Calculated properties

formula & system & theory & remark & ¹¹⁵In quadrupole coupling C_Q (eQV_zz/h) [MHz] & asymmetry η_Q of the quadrupole coupling tensor \\
\hline
amorphous InGaZnO4 of low density (4.75 g/cm³) & In atom (bonded to 5 O; to 6 O without the defect; 2.17 Å from the defect) at an O vacancy (charge +2; the missing O was bonded to 2 In, 1 Ga and 1 Zn; nearest metals Ga at 2.1 Å, In at 2.2 Å, In at 2.7 Å, Zn at 2.9 Å and Ga at 3.1 Å) & DFT-r2SCAN & such values missed their lab check, which had only other elements; a learned potential made the glass; includes a lasting rearrangement of the glass & 385 & 0.31 \\